Simulation summary

r²SCAN gives In3Cu2La3 [C2/m] a mean Bader basin volume (La) of 25.2 Å³, a mean Bader basin volume (Cu) of 19.2 Å³ and a mean Bader basin volume (In) of 31.2 Å³.